{"compound": "S diffusion along the coincidence interface of Ir(111) with N-terminated TiN(111)", "system": "matched at 16:13 surface cells, rotated by 13.9°, TiN strained by 0.8% and 0.8%", "method": "PBEsol", "remark": "the same calculation in r2SCAN missed its lab check; an idealized interface", "migration energy of the S–vacancy pair on Ir sites along [-101] [eV]": 2.39, "migration energy of the S–vacancy pair on Ir sites along [1-21] [eV]": 2.39, "migration energy of the S interstitial or interstitialcy along [-101] [eV]": 1.50, "migration energy of the S interstitial or interstitialcy along [1-21] [eV]": 1.50}